DFT results

Compound & Space group & Case & Functional & Result \\
\hline
In3NP2 & Imm2 & S substituting for P, 1 in 10 & r²SCAN & unit-cell edge length a 3.966 Å; b 11.94 Å; c-axis lattice parameter 5.581 Å; mean dopant-site bond length (CN = 4) 2.625 Å; ΔV/V (per-atom volumes) 0.615 % \\
Ga2Al3O8 & C2/m & (100) surface, 9.0 Å film & GGA-PBEsol & surface energy per unit area 1.05 J/m2 \\
Ni2AuIn2 & P4/mbm & (101) surface, 12.0 Å film & GGA-PBEsol & mean density of states in a window of roughly ±0.2 eV centred on E$_F$ 0.606 states/eV per atom \\
Nb$_3$TaHf$_2$C$_6$ & P$\bar{3}$m1 & neutral vacant carbon site (next to 3 Hf and 3 Nb), 48-atom supercell, elemental reference states & PET-OMAD-S (machine-learned potential) & formation energy 0.92 eV \\
IrHf$_2$ & I4/mmm & (001) surface plane, slab thickness = 15.6 Å & LDA & mean density of states in a window of roughly ±0.2 eV centred on E$_F$ 0.826 states/eV per atom \\
Ru$_3$Ti$_5$ & P4/mmm & (110) surface plane, slab thickness = 4.3 Å & HSE & mean density of states in a window of roughly ±0.2 eV centred on E$_F$ 0.923 states/eV per atom \\
Eu$_2$CN$_2$Cl$_2$ & C2/m & (100) surface plane, slab thickness = 14.2 Å & r²SCAN & maximum site-projected spin moment 6.844 Bohr magnetons \\
Au2Ag6Sb & Immm & - & HISS & mean density of states in a window of roughly ±0.2 eV centred on E$_F$ 0.204 states/eV per atom \\